DFT results

PBE gives GaAl2As3 (Cmcm) (at 8 GPa) a maximum first-shell bond length around gallium of 2.467 angstrom and a volumetric strain of -10.54 %.

LDA predicts that K2NiF4-type Sr2MnO4 (+3.38% shear strain between [100] and [001]) (remark: doubtful) has a hole effective mass (harmonic mean over directions) of 2.909 m₀.

LDA predicts that ordered InGa0.5Al0.5O3 (No. 146) (remark: doubtful: it includes the strain energy of another functional's geometry) has an E_form of -2.29 eV atom⁻¹.

PET-MAD-S 1.6 (machine-learned potential) gives CaAgAs (No. 189) (-1.6% biaxial strain in the (0001) plane) a lowest ω_opt(Γ) (< 0 if imaginary) of 76.81 cm⁻¹.

WC predicts that Ba2LaNbS6 (No. 12) (+1.6% biaxial strain in the (001) plane, other dimensions held) has an electron effective mass m* of 0.45 m₀.

HSE06@PBE predicts that ordered W0.5Mo0.5Te2 (No. 187) (-1% biaxial strain in the (0001) plane) has a calculated minimum direct band gap of 1.558 eV.

PBE predicts that Mg2AsI (No. 156) (-0.75% biaxial strain in the (10-10) plane) has a strain energy of 0.864 meV per atom and an average in-plane stress (σxx + σyy)/2 (tensile > 0) of -0.669 GPa.

LDA predicts that SnGa4Te7 (No. 164) has an average DOS within approximately ±0.4 eV of the Fermi level of 0.442 states/eV per atom.

PBEsol predicts that In4Ga3PAs6 (No. 160) (-1.5% uniaxial strain along [0001], other dimensions held) has a strain energy of 2.191 meV per atom and a uniaxial normal stress (compression negative) of -1.829 GPa.

PBE+D3(BJ) predicts that TaWS4 (No. 187) (+1% biaxial strain in the (0001) plane, other dimensions held) has an average nearest-neighbor distance of 2.443 angstrom, a shortest center-to-vertex distance in the S coordination polyhedron of 2.429 angstrom and a maximum first-shell bond length around sulfur of 2.457 angstrom.

PBE gives Ag2I3 (R-3c) (at 2 GPa) a mean atomic volume of 31.0 Å3/atom.

MACE-MPA-0 (machine-learned potential) gives Mg2GaAl3O8 (C2/m) a mean atomic volume of 9.8 Å3/atom.

PBE+D3 predicts that ordered Sn0.5Si0.5O2 (No. 31) (+0.5% biaxial strain in the (001) plane) has a calculated minimum direct band gap of 1.669 eV.

PET-OMat-S (machine-learned potential) gives AlN (aluminum nitride) (+1% uniaxial strain along [0001]) a lowest ω_opt(Γ) (< 0 if imaginary) of 233.6 cm⁻¹.

optB88-vdW predicts that HfTe2 (hafnium ditelluride) (No. 164) has a lowest ω_opt(Γ) (< 0 if imaginary) of 82.84 cm⁻¹.

LDA predicts that WSeS (tungsten sulfoselenide) (No. 187) (-1.2% biaxial strain in the (0001) plane) has an electron effective mass m* of 0.51 m₀.

r²SCAN+D3(BJ) predicts that ordered In0.75Ga0.25Se (No. 156) (+1% uniaxial strain along [0001]) has an electron effective mass m* of 0.12 m₀.

SevenNet-0 (machine-learned potential) predicts that CdRuP2 (No. 160) (remark: doubtful: it relaxed to a cell whose proportions differ from the given one's by over 8%; without LO-TO splitting) has an ω_max(Γ) of 403 cm⁻¹.

PBEsol+D3(BJ) predicts that Cd2Hg2Cl3I5 (Pmm2) (+1% biaxial strain in the (001) plane) has a calculated electronic band gap of 1.11 eV.

LDA predicts that MnCoSn (No. 194) has an average DOS within approximately ±0.2 eV of the Fermi level of 0.804 states/eV per atom, a DOS spin polarization near EF of -14.70 % and a max. atomic spin moment ms of 2.666 μB.

SevenNet-0 (machine-learned potential) predicts that beta′-NbRu (+0.5% uniaxial strain along [110]) has a lowest ω_opt(Γ) (< 0 if imaginary) of -33.93 cm⁻¹.

SevenNet-l3i5 (machine-learned potential) predicts that Ni3Al4 (No. 12) (+0.5% uniaxial strain along [010]) has a mean atomic volume of 14.1 Å3/atom.

r²SCAN predicts that a 2D sheet of CdBr2 (cadmium bromide) (on the lattice of CdCl2) has an electron effective mass m* of 0.39 m₀.

PBEsol gives β-NaFeO2-type magnesium silicon nitride (-1.2% biaxial strain in the (010) plane) a strain energy of 2.566 meV per atom and an average in-plane stress (σxx + σyy)/2 (tensile > 0) of -3.171 GPa.